DFT results

Calculations on Tb₂Cu₂In intermetallic (P4/mbm) with r²SCAN yield a width of hyperbolic range of 0.00 eV and a mean interband ε2 from 800 to 2500 nm of 33.
Calculations on the cesium thallium ytterbium fluoride Cs₂TlYbF₆ (Fm3̄m) with r²SCAN yield an electron effective mass of 41.00 electron masses.
Calculations on ordered CuIn₀.₅Ga₁.₅ (P4̄m2) with r²SCAN yield an electrons per atom (filled shells, Cu 3d) of 9.7, a band centre from the Fermi level (filled shells, Cu 3d) of -3.85 eV, an electrons per atom (filled shells, In 5s) of 1.1, a band centre from the Fermi level (filled shells, In 5s) of -5.97 eV, an electrons per atom (filled shells, In 5p) of 2.1 and a band centre from the Fermi level (filled shells, In 5p) of -3.94 eV.
With r²SCAN+rVV10 shifted to the HSE06 gap, we obtain for the barium lead bromide BaPb₂Br₆ (P3̄1m) an onset of direct absorption at 1 per μm of 4.42 eV, a calculated onset above band gap of 0.35 eV, an onset of direct absorption at 10 per μm of 4.68 eV, a direct absorption at 589 nm of 0.00 per μm and an efficiency of an ideal solar cell 0.5 μm thick by direct absorption of 0.0 %.
With r²SCAN+U, we obtain for Ce3PuO8 (Cmmm) a mean Bader basin volume (Ce) of 14.9 Å³, a mean Bader basin volume (Pu) of 15.3 Å³ and a mean Bader basin volume (O) of 12.5 Å³.
Calculations on the nickel gallium vanadium oxide NiGa₂VO₆ (C2/c) with r²SCAN+U shifted to the HSE06 gap yield a refractive index at 589 nm (at 17° from a) of 2.00, a refractive index at 589 nm (along b) of 2.02 and a refractive index at 589 nm (at 26° from c) of 2.28.
Calculations on YPdCuSn₂ intermetallic (I4̄m2) with r²SCAN yield an interband ε2 (3 eV) of 12 and an interband ε2 (5 eV) of 8.3.
With r²SCAN, we obtain for MgPt₂Zn₂ intermetallic (C2/m) a quadrupole coupling size (Zn) of 5.99 MHz and a highest NQR line (Zn) of 1.80 MHz.
Calculations on ordered Mg₀.₅Zn₀.₅O (P3m1) with r²SCAN yield an electrons per atom (filled shells, Zn 3d) of 9.9, a band centre from the valence band top (filled shells, Zn 3d) of -4.30 eV, an electrons per atom (filled shells, O 2p) of 5.5 and a band centre from the valence band top (filled shells, O 2p) of -2.41 eV.
With r²SCAN, we obtain for Ta₄CP₂ (P6̄2m) a field gradient Vzz (C) of 0.23 ×10²¹ V/m² and a field gradient's asymmetry (C) of 0.97.
With r²SCAN, we obtain for LaRu₂SiP (I4mm) an electrons per atom (filled shells, Si 3p) of 2.6, a band centre from the Fermi level (filled shells, Si 3p) of -3.70 eV, an electrons per atom (filled shells, P 3p) of 3.4 and a band centre from the Fermi level (filled shells, P 3p) of -4.75 eV.
With r²SCAN+rVV10, we obtain for the barium palladium zinc antimonide BaPdZnSb₂ (P4/nmm) a formation energy of -0.78 eV per atom.
With r²SCAN, we obtain for the calcium zinc iridium oxide CaZnIrO₅ (C2/c) a cohesive energy with spin-orbit coupling of 4.63 eV/atom.
With r²SCAN, we obtain for the strontium titanium platinum germanide Sr₂TiPt₄Ge₃ (P4̄m2) a bulk modulus of 114 GPa.
Calculations on YPd2Sn4 (Pnma) with r²SCAN yield a nearest neighbours (Pd–Sn) of 2.71 Å and a nearest neighbours (Y–Sn) of 3.17 Å.
Calculations on the rubidium lanthanum bismuth telluride Rb₂LaBiTe₄ (P2/m) with r²SCAN+rVV10 yield a quadrupole coupling size (Bi) of 64.5 MHz and a highest NQR line (Bi) of 10.3 MHz.